{"formula": "Cu2ZrSe2S", "sg": "C2/m", "xc": "r2SCAN meta-GGA", "ΔEf [eV atom⁻¹]": -0.9}
{"formula": "LaGaTe2", "sg": "Pmc21", "xc": "r2SCAN+rVV10", "ΔEf [eV atom⁻¹]": -1.0}
{"formula": "KBi2CuS4", "sg": "Cmc21", "xc": "r2SCAN meta-GGA", "ΔEf [eV atom⁻¹]": -0.6}
{"formula": "GaAl7O12", "sg": "R-3", "xc": "r2SCAN meta-GGA", "ΔEf [eV atom⁻¹]": -3.1}
{"formula": "YMoC2", "sg": "Pnma", "xc": "DFT (PBEsol)", "ΔEf [eV atom⁻¹]": -0.3}
{"formula": "CdIn4Sb4S", "sg": "R3m", "xc": "r2SCAN+rVV10", "ΔEf [eV atom⁻¹]": -0.3}
{"formula": "La3Mg2Ag3In", "sg": "Amm2", "xc": "r2SCAN meta-GGA", "ΔEf [eV atom⁻¹]": -0.4}
{"formula": "ScPt8", "sg": "I4/mmm", "xc": "r2SCAN meta-GGA", "ΔEf [eV atom⁻¹]": -0.5}
{"formula": "SrHgIn3", "sg": "I4mm", "xc": "r2SCAN+rVV10", "ΔEf [eV atom⁻¹]": -0.4}
{"formula": "luzonite-type In3GaAs4", "sg": "P-43m", "xc": "r2SCAN+rVV10", "ΔEf [eV atom⁻¹]": -0.4}
{"formula": "TaIn15As16", "sg": "I-43m", "xc": "r2SCAN+rVV10", "ΔEf [eV atom⁻¹]": -0.3}
{"formula": "PrNb2Ir2", "sg": "I4/mmm", "xc": "r2SCAN meta-GGA", "ΔEf [eV atom⁻¹]": -0.6}
{"formula": "CeRh3B", "sg": "Pm-3m", "xc": "r2SCAN meta-GGA", "ΔEf [eV atom⁻¹]": -0.8}
{"formula": "Ti(SeO3)2", "sg": "P-3", "case": "no spin", "xc": "r2SCAN meta-GGA", "ΔEf [eV atom⁻¹]": -1.6}
{"formula": "Lu2Rh3Ge", "sg": "R-3m", "xc": "r2SCAN meta-GGA", "ΔEf [eV atom⁻¹]": -1.0}
{"formula": "AgTi15N8", "sg": "Cm", "case": "no spin", "xc": "r2SCAN meta-GGA", "ΔEf [eV atom⁻¹]": -1.3}
{"formula": "CuPdF4", "sg": "P21/c", "xc": "r2SCAN meta-GGA", "ΔEf [eV atom⁻¹]": -1.6}
{"formula": "Hf3Ni2Si3", "sg": "Cmcm", "xc": "DFT-LDA", "ΔEf [eV atom⁻¹]": -1.0}
{"formula": "jimboite (manganese orthoborate)", "xc": "r2SCAN+U", "ΔEf [eV atom⁻¹]": -2.4}
{"formula": "NaAg2CuTe2", "sg": "R3m", "xc": "r2SCAN meta-GGA", "ΔEf [eV atom⁻¹]": -0.3}
{"formula": "Fe6Ga", "sg": "R-3m", "xc": "r2SCAN meta-GGA", "ΔEf [eV atom⁻¹]": -0.1}
{"formula": "MgRuSn2", "sg": "Cmcm", "xc": "r2SCAN+rVV10", "ΔEf [eV atom⁻¹]": -0.2}
{"formula": "Ba7Bi(O2)8", "sg": "P1", "xc": "PBE0", "ΔEf [eV atom⁻¹]": -1.7}
{"formula": "Cu2SiS3", "sg": "Cmc21", "xc": "r2SCAN+rVV10", "ΔEf [eV atom⁻¹]": -0.6}